Relaxed structures from a DFT study of the reaction O-Pd(acac)* + N2H4 → O-Pd(NHNH2)* + Hacac (co-reactant's ligand exchange; following O-H* + Pd(acac)2 → O-Pd(acac)* + Hacac; the grafted Pd is bonded to one O and one OH of the surface) on α-cristobalite SiO2(101) with 4.9 single silanols per nm²

They can include metastable forms, forms that only their symmetry keeps from distorting, and reference structures, such as a clean host or a free molecule. Many lattices were held, and may come from another functional. Learned potentials proposed many of the starting structures, and made any amorphous part.

A slab (5 C, 22 H, 66 O, 1 Pd and 32 Si atoms), relaxed in r2SCAN+rVV10 with the first 40 atoms held:
126
Lattice="12.8567 0 0 -2.0524 12.6918 0 0 0 25" pbc="T T F"
H 7.08 2.814 6
H 3.353 5.987 6
H -0.375 9.16 6
H 8.755 12.333 6
H 1.73 0.184 6.474
H 10.859 3.357 6.474
H 7.132 6.53 6.474
H 3.405 9.703 6.474
O 5.86 1.102 7.332
O 2.133 4.275 7.332
O 11.262 7.448 7.332
O 7.535 10.621 7.332
Si 6.589 2.542 7.355
Si 2.862 5.715 7.355
Si -0.866 8.888 7.355
Si 8.264 12.061 7.355
Si 2.254 0.294 7.843
O 9.266 0.518 7.774
Si 11.383 3.467 7.843
O 5.539 3.691 7.774
Si 7.656 6.64 7.843
O 1.812 6.864 7.774
Si 3.929 9.813 7.843
O 10.942 10.037 7.774
O 0 2.816 7.898
O 9.129 5.989 7.898
O 5.402 9.162 7.898
O 1.675 12.335 7.898
Si 5.232 0.017 8.345
O 2.383 1.84 8.29
Si 1.505 3.19 8.345
O 11.512 5.013 8.29
Si 10.634 6.363 8.345
O 7.785 8.186 8.29
Si 6.907 9.536 8.345
O 4.058 11.358 8.29
O 7.806 2.577 8.414
O 4.078 5.75 8.414
O 0.351 8.923 8.414
O 9.48 12.096 8.414
Si 9.097 1.716 8.854
O 10.408 2.666 8.868
Si 5.378 4.893 8.85
O 6.682 5.847 8.868
Si 1.649 8.067 8.856
O 2.959 9.012 8.866
Si 10.783 11.241 8.858
O -0.773 12.198 8.865
O 5.261 0.701 9.797
O 1.573 3.81 9.836
O 10.647 6.975 9.841
O 6.941 10.16 9.83
O 8.841 1.135 10.341
O 5.174 4.328 10.353
O 1.422 7.518 10.36
O 10.618 10.703 10.376
O 1.907 11.563 11.136
Si 4.647 0.329 11.235
O 0.065 2.12 11.155
Si 0.88 3.515 11.257
O 9.236 5.304 11.304
Si 10.021 6.723 11.306
O 5.534 8.475 11.284
Si 6.311 9.9 11.288
O 3.539 1.456 11.62
O -0.111 4.733 11.61
O 5.281 11.091 11.633
O 9.021 7.936 11.672
Si 9.369 1.298 11.861
Si 5.668 4.494 11.885
Si 1.944 7.684 11.886
Si -1.72 10.898 11.903
O 10.849 0.665 11.968
O 3.419 7.04 12.021
O 7.135 3.867 12.097
O -0.23 10.337 12.11
O 5.838 0.46 12.309
Si 12.352 1.122 12.303
O 9.508 2.856 12.268
O 5.759 6.038 12.346
O 2.081 9.222 12.348
O -1.675 12.462 12.345
O 2.017 3.436 12.422
Si 8.676 4.237 12.397
O 11.206 6.715 12.409
Si 4.943 7.432 12.381
O 7.496 9.929 12.387
Si 1.338 10.668 12.392
Si 3.384 2.626 12.699
O 4.616 3.654 12.803
Si -0.33 5.851 12.764
O 0.931 6.859 12.848
Si 8.828 9.101 12.787
Si 5.035 12.23 12.765
O 8.396 0.487 12.87
O 10.116 10.076 12.855
O 12.425 1.949 13.71
O 1.723 11.469 13.727
O 8.799 4.852 13.894
O 5.158 8.043 13.874
H 4.898 8.958 14.041
H -0.525 4.122 14.133
O 3.251 1.828 14.166
O -0.598 5.088 14.178
H 9.677 5.121 14.191
O 4.656 11.516 14.175
O 8.66 8.483 14.28
H 3.685 11.488 14.291
H 0.211 1.652 14.382
H 7.832 8.02 14.452
Pd 0.397 12.586 14.712
H 3.099 2.382 14.941
O -0.335 10.87 15.269
O 1.166 1.014 15.737
H 10.287 9.099 15.699
H -0.91 8.676 16.148
C -1.316 10.767 16.073
H 11.563 1.948 16.345
C 11.124 9.359 16.357
C 0.241 0.49 16.479
C 10.832 11.827 16.669
C 12.193 1.497 17.119
H 10.015 11.548 17.323
H 10.787 9.25 17.388
H -0.071 2.299 17.566
H 11.551 1.045 17.872

A slab (5 C, 22 H, 66 O, 1 Pd and 32 Si atoms), relaxed in r2SCAN+rVV10 with the first 40 atoms held:
126
Lattice="12.8567 0 0 -2.0524 12.6918 0 0 0 25" pbc="T T F"
H 7.08 2.814 6
H 3.353 5.987 6
H -0.375 9.16 6
H 8.755 12.333 6
H 1.73 0.184 6.474
H 10.859 3.357 6.474
H 7.132 6.53 6.474
H 3.405 9.703 6.474
O 5.86 1.102 7.332
O 2.133 4.275 7.332
O 11.262 7.448 7.332
O 7.535 10.621 7.332
Si 6.589 2.542 7.355
Si 2.862 5.715 7.355
Si -0.866 8.888 7.355
Si 8.264 12.061 7.355
Si 2.254 0.294 7.843
O 9.266 0.518 7.774
Si 11.383 3.467 7.843
O 5.539 3.691 7.774
Si 7.656 6.64 7.843
O 1.812 6.864 7.774
Si 3.929 9.813 7.843
O 10.942 10.037 7.774
O 0 2.816 7.898
O 9.129 5.989 7.898
O 5.402 9.162 7.898
O 1.675 12.335 7.898
Si 5.232 0.017 8.345
O 2.383 1.84 8.29
Si 1.505 3.19 8.345
O 11.512 5.013 8.29
Si 10.634 6.363 8.345
O 7.785 8.186 8.29
Si 6.907 9.536 8.345
O 4.058 11.358 8.29
O 7.806 2.577 8.414
O 4.078 5.75 8.414
O 0.351 8.923 8.414
O 9.48 12.096 8.414
Si 10.779 11.241 8.848
Si 9.105 1.717 8.858
O 10.408 2.674 8.866
Si 5.376 4.892 8.856
O 6.681 5.846 8.867
Si 1.65 8.066 8.851
O 2.956 9.017 8.867
O -0.772 12.193 8.867
O 5.282 0.677 9.811
O 1.552 3.832 9.823
O 10.642 6.981 9.841
O 6.934 10.157 9.832
O 1.431 7.494 10.345
O 10.562 10.683 10.347
O 8.922 1.14 10.359
O 5.162 4.336 10.36
O 0.084 2.152 11.204
O 1.813 11.682 11.225
Si 4.619 0.419 11.25
Si 0.869 3.57 11.253
O 9.176 5.344 11.288
Si 9.984 6.748 11.296
O 5.47 8.529 11.3
Si 6.286 9.933 11.287
O 3.578 1.615 11.561
O -0.15 4.779 11.578
O 8.998 7.977 11.649
O 5.279 11.156 11.603
Si 9.398 1.35 11.897
Si 5.634 4.519 11.9
Si 1.925 7.708 11.872
Si -1.759 10.879 11.86
O -0.283 10.257 12.021
O 10.88 0.754 12.139
O 7.1 3.885 12.112
O 3.388 7.06 12.079
O 9.493 2.917 12.27
O 5.749 6.078 12.319
O 2.07 9.266 12.26
O -1.642 12.441 12.278
O 5.779 0.464 12.374
Si 12.428 1.129 12.36
O 2.007 3.57 12.405
Si 8.635 4.283 12.397
O 11.149 6.722 12.424
Si 4.922 7.46 12.392
O 7.456 9.942 12.403
Si 1.256 10.667 12.37
Si 3.336 2.703 12.735
Si -0.363 5.884 12.745
O 4.586 3.723 12.847
O 0.877 6.921 12.832
Si 8.798 9.118 12.791
O 10.079 10.104 12.848
Si 5.03 12.27 12.757
O 8.372 0.549 12.86
O -0.192 1.851 13.81
O 1.447 11.377 13.807
O 8.758 4.917 13.886
O 5.158 8.057 13.892
H 0.729 1.85 14.115
O 3.003 1.914 14.126
H 4.951 8.988 14.051
H 3.32 0.999 14.177
H -0.488 4.156 14.15
O -0.573 5.12 14.171
H 9.635 5.186 14.182
O 4.725 11.512 14.167
O 8.643 8.472 14.272
H 7.813 8.005 14.428
H 3.779 11.474 14.372
H 1.954 5.93 15.135
Pd 0.282 10.379 15.094
H 3.227 7.164 15.311
O 1.579 8.926 15.27
C 2.314 6.762 15.747
C 1.239 7.809 15.804
O -1.09 9.59 16.227
C 0.015 7.494 16.392
H 9.737 7.914 16.45
C -1.065 8.362 16.575
H -0.105 6.475 16.735
H 2.516 6.378 16.75
C 10.526 7.874 17.208
H 10.626 6.858 17.585
H 10.235 8.547 18.017

A slab (18 H, 2 N, 64 O, 1 Pd and 32 Si atoms), relaxed in r2SCAN+rVV10 with the first 40 atoms held:
117
Lattice="12.8567 0 0 -2.0524 12.6918 0 0 0 25" pbc="T T F"
H 7.08 2.814 6
H 3.353 5.987 6
H -0.375 9.16 6
H 8.755 12.333 6
H 1.73 0.184 6.474
H 10.859 3.357 6.474
H 7.132 6.53 6.474
H 3.405 9.703 6.474
O 5.86 1.102 7.332
O 2.133 4.275 7.332
O 11.262 7.448 7.332
O 7.535 10.621 7.332
Si 6.589 2.542 7.355
Si 2.862 5.715 7.355
Si -0.866 8.888 7.355
Si 8.264 12.061 7.355
Si 2.254 0.294 7.843
O 9.266 0.518 7.774
Si 11.383 3.467 7.843
O 5.539 3.691 7.774
Si 7.656 6.64 7.843
O 1.812 6.864 7.774
Si 3.929 9.813 7.843
O 10.942 10.037 7.774
O 0 2.816 7.898
O 9.129 5.989 7.898
O 5.402 9.162 7.898
O 1.675 12.335 7.898
Si 5.232 0.017 8.345
O 2.383 1.84 8.29
Si 1.505 3.19 8.345
O 11.512 5.013 8.29
Si 10.634 6.363 8.345
O 7.785 8.186 8.29
Si 6.907 9.536 8.345
O 4.058 11.358 8.29
O 7.806 2.577 8.414
O 4.078 5.75 8.414
O 0.351 8.923 8.414
O 9.48 12.096 8.414
Si 5.38 4.897 8.844
Si 9.095 1.717 8.856
O 10.409 2.664 8.87
O 6.684 5.849 8.867
Si 1.649 8.067 8.857
O 2.958 9.013 8.865
Si 10.783 11.238 8.865
O -0.777 12.201 8.864
O 5.262 0.687 9.801
O 10.67 6.99 9.827
O 6.933 10.175 9.825
O 1.561 3.773 9.857
O 5.183 4.348 10.349
O 8.811 1.177 10.355
O 1.434 7.501 10.356
O 10.626 10.69 10.38
Si 4.597 0.388 11.233
O 1.807 11.648 11.19
O 0.017 2.166 11.271
Si 0.886 3.533 11.298
O 9.237 5.308 11.259
Si 10.013 6.735 11.271
O 5.471 8.526 11.254
Si 6.272 9.937 11.272
O 3.551 1.59 11.549
O -0.074 4.786 11.619
O 8.984 7.931 11.602
O 5.26 11.146 11.606
Si 9.325 1.313 11.882
Si 5.683 4.551 11.87
Si 1.939 7.711 11.884
Si -1.754 10.871 11.929
O 10.792 0.653 11.963
O 7.145 3.915 12.097
O 3.41 7.057 12.062
O -0.263 10.33 12.174
O 5.782 0.502 12.324
Si 12.291 1.098 12.343
O 9.49 2.866 12.332
O 5.793 6.103 12.311
O 2.076 9.259 12.29
Si 8.694 4.27 12.385
O 11.179 6.74 12.391
Si 4.936 7.475 12.37
O 7.447 9.926 12.385
Si 1.307 10.693 12.44
O -1.749 12.44 12.352
O 2.003 3.439 12.483
Si 3.413 2.69 12.715
Si 8.769 9.062 12.748
O 4.627 3.748 12.803
Si -0.343 5.904 12.762
O 10.062 10.02 12.835
Si 4.975 12.255 12.761
O 8.333 0.52 12.887
O 0.919 6.904 12.858
O 12.344 1.765 13.84
O 1.714 11.403 13.805
H 12.279 2.727 13.92
O 8.976 4.905 13.864
O 5.193 8.101 13.856
H 8.705 5.821 14.016
H 4.85 8.987 14.036
O 4.565 11.513 14.146
O 3.427 1.911 14.179
O -0.608 5.117 14.17
O 8.508 8.294 14.166
H 3.581 11.451 14.217
H 7.582 8.31 14.443
H 11.327 5.155 14.459
H 4.282 1.961 14.621
Pd 0.367 12.662 14.742
H 0.037 0.754 15.353
N -1.133 11.627 15.531
N 0.769 0.268 15.876
H -0.753 11.15 16.355
H 0.861 0.536 16.851

A slab (18 H, 2 N, 64 O, 1 Pd and 32 Si atoms), relaxed in r2SCAN+rVV10 with the first 40 atoms held:
117
Lattice="12.8567 0 0 -2.0524 12.6918 0 0 0 25" pbc="T T F"
H 7.08 2.814 6
H 3.353 5.987 6
H -0.375 9.16 6
H 8.755 12.333 6
H 1.73 0.184 6.474
H 10.859 3.357 6.474
H 7.132 6.53 6.474
H 3.405 9.703 6.474
O 5.86 1.102 7.332
O 2.133 4.275 7.332
O 11.262 7.448 7.332
O 7.535 10.621 7.332
Si 6.589 2.542 7.355
Si 2.862 5.715 7.355
Si -0.866 8.888 7.355
Si 8.264 12.061 7.355
Si 2.254 0.294 7.843
O 9.266 0.518 7.774
Si 11.383 3.467 7.843
O 5.539 3.691 7.774
Si 7.656 6.64 7.843
O 1.812 6.864 7.774
Si 3.929 9.813 7.843
O 10.942 10.037 7.774
O 0 2.816 7.898
O 9.129 5.989 7.898
O 5.402 9.162 7.898
O 1.675 12.335 7.898
Si 5.232 0.017 8.345
O 2.383 1.84 8.29
Si 1.505 3.19 8.345
O 11.512 5.013 8.29
Si 10.634 6.363 8.345
O 7.785 8.186 8.29
Si 6.907 9.536 8.345
O 4.058 11.358 8.29
O 7.806 2.577 8.414
O 4.078 5.75 8.414
O 0.351 8.923 8.414
O 9.48 12.096 8.414
Si 5.379 4.894 8.85
Si 9.095 1.715 8.853
O 10.407 2.665 8.868
O 6.682 5.849 8.868
Si 1.649 8.066 8.857
O 2.959 9.012 8.866
Si 10.783 11.242 8.85
O -0.774 12.199 8.867
O 5.278 0.695 9.796
O 1.582 3.796 9.844
O 10.641 6.985 9.838
O 6.939 10.165 9.831
O 8.825 1.129 10.334
O 5.187 4.332 10.354
O 1.419 7.515 10.359
O 10.618 10.686 10.364
Si 4.631 0.361 11.227
O 0.021 2.161 11.168
O 1.879 11.601 11.16
Si 0.888 3.522 11.271
O 9.244 5.335 11.329
Si 10.039 6.748 11.316
O 5.544 8.493 11.299
Si 6.317 9.918 11.296
O 3.544 1.52 11.558
O -0.07 4.767 11.613
O 5.284 11.109 11.644
O 9.06 7.978 11.696
O 10.831 0.638 11.946
Si 9.362 1.298 11.851
Si 5.685 4.507 11.883
Si 1.951 7.694 11.881
Si -1.711 10.921 11.875
O 3.427 7.049 12.005
O 7.153 3.885 12.107
O -0.235 10.345 12.129
O 9.521 2.86 12.235
O 5.814 0.485 12.318
Si 12.322 1.14 12.299
O 5.77 6.052 12.34
O 2.088 9.238 12.321
O -1.679 12.487 12.302
Si 8.699 4.243 12.404
O 11.237 6.746 12.401
Si 4.947 7.441 12.383
O 7.508 9.951 12.393
Si 1.341 10.681 12.413
O 2.006 3.406 12.454
Si 3.398 2.639 12.701
O 4.635 3.666 12.802
Si -0.311 5.873 12.773
Si 8.846 9.14 12.808
Si 5.015 12.253 12.767
O 8.374 0.515 12.872
O 0.95 6.881 12.865
O 10.12 10.151 12.878
O 12.406 1.928 13.714
O 1.693 11.43 13.775
O 8.842 4.825 13.911
O 5.143 8.04 13.883
H 4.874 8.952 14.052
O 3.355 1.848 14.176
H -0.451 4.156 14.18
H 9.735 5.017 14.225
O -0.621 5.11 14.176
O 4.612 11.556 14.178
O 8.717 8.559 14.315
H 3.635 11.482 14.251
H -0.192 1.379 14.497
H 7.937 8.028 14.507
H 4.221 1.833 14.603
Pd 0.257 12.642 14.638
H 10.898 11.252 14.706
N -1.307 11.643 15.391
N 0.577 0.307 15.635
H -1.168 11.026 16.188
H 0.806 0.476 16.616

A slab (18 H, 2 N, 64 O, 1 Pd and 32 Si atoms), relaxed in r2SCAN+rVV10 with the first 40 atoms held:
117
Lattice="12.8567 0 0 -2.0524 12.6918 0 0 0 25" pbc="T T F"
H 7.08 2.814 6
H 3.353 5.987 6
H -0.375 9.16 6
H 8.755 12.333 6
H 1.73 0.184 6.474
H 10.859 3.357 6.474
H 7.132 6.53 6.474
H 3.405 9.703 6.474
O 5.86 1.102 7.332
O 2.133 4.275 7.332
O 11.262 7.448 7.332
O 7.535 10.621 7.332
Si 6.589 2.542 7.355
Si 2.862 5.715 7.355
Si -0.866 8.888 7.355
Si 8.264 12.061 7.355
Si 2.254 0.294 7.843
O 9.266 0.518 7.774
Si 11.383 3.467 7.843
O 5.539 3.691 7.774
Si 7.656 6.64 7.843
O 1.812 6.864 7.774
Si 3.929 9.813 7.843
O 10.942 10.037 7.774
O 0 2.816 7.898
O 9.129 5.989 7.898
O 5.402 9.162 7.898
O 1.675 12.335 7.898
Si 5.232 0.017 8.345
O 2.383 1.84 8.29
Si 1.505 3.19 8.345
O 11.512 5.013 8.29
Si 10.634 6.363 8.345
O 7.785 8.186 8.29
Si 6.907 9.536 8.345
O 4.058 11.358 8.29
O 7.806 2.577 8.414
O 4.078 5.75 8.414
O 0.351 8.923 8.414
O 9.48 12.096 8.414
Si 5.379 4.894 8.85
Si 9.096 1.715 8.854
O 10.407 2.665 8.868
O 6.682 5.848 8.868
Si 1.649 8.067 8.857
O 2.959 9.012 8.866
Si 10.784 11.242 8.85
O -0.774 12.199 8.868
O 5.273 0.7 9.795
O 1.582 3.798 9.842
O 10.643 6.984 9.838
O 6.941 10.165 9.83
O 8.828 1.129 10.335
O 5.183 4.33 10.354
O 1.423 7.513 10.359
O 10.619 10.683 10.363
Si 4.636 0.358 11.229
O 0.03 2.159 11.173
O 1.888 11.597 11.154
Si 0.892 3.525 11.271
O 9.251 5.331 11.331
Si 10.042 6.746 11.317
O 5.554 8.487 11.3
Si 6.323 9.916 11.296
O 3.543 1.509 11.573
O -0.071 4.767 11.613
O 5.286 11.102 11.646
O 9.061 7.974 11.697
O 10.839 0.637 11.943
Si 9.368 1.295 11.852
Si 5.687 4.501 11.881
Si 1.958 7.693 11.88
Si -1.706 10.916 11.872
O 3.434 7.048 12.004
O 7.156 3.878 12.093
O -0.228 10.341 12.121
O 9.525 2.856 12.241
O 5.825 0.483 12.312
Si 12.331 1.136 12.3
O 5.775 6.045 12.34
O 2.094 9.236 12.32
O -1.672 12.481 12.303
O 2.015 3.416 12.448
Si 8.699 4.238 12.402
O 11.241 6.75 12.401
Si 4.954 7.436 12.383
O 7.515 9.953 12.391
Si 1.347 10.679 12.408
Si 3.399 2.638 12.707
O 4.641 3.66 12.806
Si -0.308 5.875 12.771
Si 8.851 9.137 12.808
Si 5.022 12.249 12.767
O 8.386 0.505 12.872
O 0.956 6.879 12.863
O 10.129 10.143 12.878
O 12.415 1.92 13.718
O 1.697 11.433 13.769
O 8.827 4.821 13.91
O 5.153 8.034 13.883
H 4.882 8.944 14.055
O 3.337 1.859 14.185
H -0.449 4.16 14.181
H 9.715 5.024 14.23
O -0.615 5.114 14.177
O 4.62 11.555 14.18
O 8.717 8.557 14.314
H 3.643 11.484 14.255
H -0.185 1.368 14.5
H 7.921 8.051 14.511
Pd 0.263 12.637 14.644
H 4.16 1.925 14.682
H 10.911 11.236 14.704
N -1.297 11.627 15.392
N 0.581 0.288 15.643
H -1.154 11.007 16.186
H 0.806 0.452 16.625

A slab (18 H, 2 N, 64 O, 1 Pd and 32 Si atoms), relaxed in r2SCAN+rVV10 with the first 40 atoms held:
117
Lattice="12.8567 0 0 -2.0524 12.6918 0 0 0 25" pbc="T T F"
H 7.08 2.814 6
H 3.353 5.987 6
H -0.375 9.16 6
H 8.755 12.333 6
H 1.73 0.184 6.474
H 10.859 3.357 6.474
H 7.132 6.53 6.474
H 3.405 9.703 6.474
O 5.86 1.102 7.332
O 2.133 4.275 7.332
O 11.262 7.448 7.332
O 7.535 10.621 7.332
Si 6.589 2.542 7.355
Si 2.862 5.715 7.355
Si -0.866 8.888 7.355
Si 8.264 12.061 7.355
Si 2.254 0.294 7.843
O 9.266 0.518 7.774
Si 11.383 3.467 7.843
O 5.539 3.691 7.774
Si 7.656 6.64 7.843
O 1.812 6.864 7.774
Si 3.929 9.813 7.843
O 10.942 10.037 7.774
O 0 2.816 7.898
O 9.129 5.989 7.898
O 5.402 9.162 7.898
O 1.675 12.335 7.898
Si 5.232 0.017 8.345
O 2.383 1.84 8.29
Si 1.505 3.19 8.345
O 11.512 5.013 8.29
Si 10.634 6.363 8.345
O 7.785 8.186 8.29
Si 6.907 9.536 8.345
O 4.058 11.358 8.29
O 7.806 2.577 8.414
O 4.078 5.75 8.414
O 0.351 8.923 8.414
O 9.48 12.096 8.414
Si 5.38 4.896 8.846
Si 9.096 1.719 8.851
O 10.41 2.664 8.872
O 6.684 5.85 8.865
Si 1.649 8.062 8.852
O 2.954 9.016 8.867
Si 10.783 11.24 8.864
O -0.773 12.198 8.866
O 5.231 0.654 9.825
O 1.558 3.806 9.838
O 10.668 6.987 9.831
O 6.958 10.178 9.82
O 8.811 1.172 10.346
O 5.195 4.339 10.347
O 1.439 7.451 10.332
O 10.622 10.711 10.388
O 0.139 2.101 11.238
O 5.506 8.504 11.226
Si 4.627 0.384 11.295
Si 0.925 3.523 11.289
O 9.274 5.284 11.275
Si 10.04 6.714 11.287
Si 6.301 9.916 11.263
O 1.828 11.643 11.305
O -0.126 4.7 11.637
O 9.011 7.903 11.644
O 5.282 11.115 11.6
O 3.602 1.575 11.679
O 10.85 0.652 11.877
Si 9.37 1.293 11.856
Si 5.711 4.537 11.866
Si 1.975 7.628 11.851
Si -1.74 10.854 11.931
O 3.459 7.006 12.01
O 7.174 3.882 12.063
O -0.256 10.277 12.149
O 2.091 9.182 12.243
Si 12.34 1.08 12.307
O 9.53 2.839 12.333
O 5.865 6.096 12.284
Si 4.978 7.445 12.339
O 5.839 0.454 12.36
O 2.063 3.527 12.434
Si 8.714 4.236 12.383
O 11.222 6.727 12.391
O 7.473 9.91 12.378
O -1.717 12.409 12.425
Si 1.315 10.593 12.451
Si 3.433 2.734 12.802
O 4.653 3.79 12.819
Si -0.325 5.85 12.761
O 0.971 6.809 12.829
Si 8.787 9.05 12.771
Si 5.044 12.22 12.766
O 8.414 0.471 12.869
O 10.082 10.012 12.853
O 12.34 1.798 13.788
H 11.994 2.702 13.806
O 5.209 8.08 13.825
O 8.979 4.852 13.872
O 1.702 11.158 13.9
H 4.884 8.975 13.994
H 8.643 5.739 14.053
O -0.595 5.097 14.188
O 8.524 8.333 14.21
O 4.711 11.452 14.161
O 3.337 2.119 14.297
H 3.749 11.401 14.322
H 3.235 1.15 14.382
H 11.372 5.234 14.535
H 7.594 8.321 14.47
H 0.205 0.276 15.194
Pd 0.364 11.848 15.175
H 0.64 2.285 15.566
N 1.088 0.355 15.711
N 1.17 1.599 16.099
H 2.054 1.885 16.499
